| Compound | Case | Method | Remark | Result |
|---|---|---|---|---|
| clean Ir(111) single-crystal surface | ordered monolayer of the carboxylic acid C3H6O2 (R-COOH → RCOO* + ½ H2, R = ethyl), 5.24 molecules per nm², 1 per cell | rev-vdW-DF2 | this kind of calculation missed its lab check; such changes were mostly too negative | work function difference (coated minus uncoated) -2.29 eV |
| adsorbate-free α-Al2O3(0001) | ordered monolayer of the carboxylic acid C19H38O2 (R-COOH → RCOO* + H*, R = octadecyl, H* on a surface anion), 2.56 molecules per nm², 1 per cell | r2SCAN+rVV10 on rev-vdW-DF2 geometries | this kind of calculation missed its lab check; such changes were mostly too negative | coating-induced vacuum level shift without band bending -0.92 eV |
| clean Nb(110) single-crystal surface | ordered monolayer of the thiol C18H38S (R-SH → RS* + ½ H2, R = octadecyl), 3.72 molecules per nm², 2 per cell | r2SCAN+rVV10 on rev-vdW-DF2 geometries | this kind of calculation missed its lab check; such changes were mostly too negative | work function difference (coated minus uncoated) -2.03 eV |
| pristine AlN(10-10) | ordered monolayer of the carboxylic acid C7H6O2 (R-COOH → RCOO* + H*, R = phenyl, H* on a surface anion), 3.24 molecules per nm², 1 per cell | BEEF-vdW on rev-vdW-DF2 geometries | this kind of calculation missed its lab check; such changes were mostly too negative | coating-induced vacuum level shift without band bending -1.69 eV |
| bare Ni(111) | ordered monolayer of the thiol C12H23F3S (R-SH → RS* + ½ H2, R = 12,12,12-trifluorododecyl), 3.85 molecules per nm², 1 per cell | BEEF-vdW on rev-vdW-DF2 geometries | this kind of calculation missed its lab check; such changes were mostly too negative | work function difference (coated minus uncoated) 0.17 eV |
| clean Ta(110) single-crystal surface | ordered monolayer of the phosphonic acid C11H25O3P (R-PO(OH)2 → RPO3H* + ½ H2, R = undecyl), 3.72 molecules per nm², 2 per cell | rev-vdW-DF2 | this kind of calculation missed its lab check; such changes were mostly too negative | work function difference (coated minus uncoated) -2.36 eV |
| bare WC(0001), ending in W | ordered monolayer of the thiol C10H5F17S (R-SH → RS* + ½ H2, R = 1H,1H,2H,2H-perfluorodecyl), 3.42 molecules per nm², 1 per cell | rev-vdW-DF2 | this kind of calculation missed its lab check; such changes were mostly too negative | work function difference (coated minus uncoated) -0.70 eV |
| clean Ag(111) single-crystal surface | ordered monolayer of the carboxylic acid C11H5F17O2 (R-COOH → RCOO* + ½ H2, R = 1H,1H,2H,2H-perfluorodecyl), 2.78 molecules per nm², 1 per cell | BEEF-vdW on rev-vdW-DF2 geometries | this kind of calculation missed its lab check; such changes were mostly too negative | work function difference (coated minus uncoated) 1.43 eV |
| bare Pt(111) | ordered monolayer of the phosphonic acid C4H11O3P (R-PO(OH)2 → RPO3* + H2, R = butyl), 5 molecules per nm², 1 per cell | BEEF-vdW on rev-vdW-DF2 geometries | this kind of calculation missed its lab check; such changes were mostly too negative | work function difference (coated minus uncoated) -1.56 eV |
| pristine TiC(100) | ordered monolayer of the amine C4H11N (R-NH2 → RNH2*, R = butyl), 3.57 molecules per nm², 1 per cell | rev-vdW-DF2 | this kind of calculation missed its lab check; such changes were mostly too negative | work function difference (coated minus uncoated) -1.97 eV |
| α-quartz SiO2(10-10) with 7.6 vicinal silanols per nm² | ordered monolayer of the aminosilane C8H21NSi (O-H* + R-SiMe2(NMe2) → O-SiMe2R* + HNMe2, R = butyl), 2.55 molecules per nm², 2 per cell | rev-vdW-DF2 | this kind of calculation missed its lab check; such changes were mostly too negative | coating-induced vacuum level shift without band bending -1.11 eV |
| bare tetragonal SrTiO3(001), TiO2-ended | ordered monolayer of the sulfonic acid C12H26O3S (R-SO3H → RSO3* + H*, R = dodecyl, H* on a surface anion), 4.95 molecules per nm², 3 per cell | optB88-vdW on rev-vdW-DF2 geometries | this kind of calculation missed its lab check; such changes were mostly too negative | coating-induced vacuum level shift without band bending -0.21 eV |